First-principles data

* a-InZnO (In:Zn = 1:1), O atom (bonded to 2 In and 2 Zn; to 2 In and 1 Zn without the defect; 2.71 Å from the defect) at interstitial H (charge -1; as H on metal; nearest metals In at 1.9 Å, Zn at 2.0 Å, In at 2.2 Å, In at 3.0 Å and In at 3.4 Å): r²SCAN (remark: such values missed their lab check; a learned potential made the glass; usually not the lowest form at this charge; includes a lasting rearrangement of the glass) nuclear quadrupole coupling constant C_Q of ¹⁷O -2.92 MHz, electric field gradient asymmetry parameter 0.76
* Si–N bond-breaking reaction between H3PO4 and SiF3-NHSi(NH2)3 (silicon nitride in the cluster approximation) under aqueous conditions, 3 additional explicit H₂O, etchant at 1 mol L⁻¹, associative reaction path: B3LYP-D4/C-PCM (remark: this method missed its lab check; ωB97M-V's Si-N barriers are far below those from measured etch rates) Gibbs free energy at 25 °C of the upper point relative to the lower point (points taken from the ωB97M-V barrier) 33.6 kJ mol⁻¹